Computed values

With r2SCAN, we obtain for V migration by the interstitial mechanism in 4H-SiC in P63mc (path: the lowest for long-range travel within one plane, charge +2) (remark: the supercell may bias an open shell's anisotropy; not checked against measurements) a biaxial strain sensitivity of the activation energy for migration, (001) plane, tension positive of 58 meV/%, a min. dE_m/dε over orientations (uniaxial stress ∥ [100], tensile ε > 0) of -15 meV/% and a largest (most positive) strain coefficient of the migration energy among orientations, under uniaxial tension along [100] of 68 meV/%.

Calculations on Ta_i diffusion in ferroelectric orthorhombic HfO2 (path: the lowest for long-range travel along one line, charge +2) with r2SCAN (remark: depends on the cell's size; a rival form or path lies close; the supercell may bias an open shell's anisotropy; not checked against measurements) yield a biaxial strain sensitivity of the activation energy for migration, (001) plane, tension positive of -148 meV/% and a strain coefficient of the migration energy under uniaxial tension along [100] of -97 meV/%.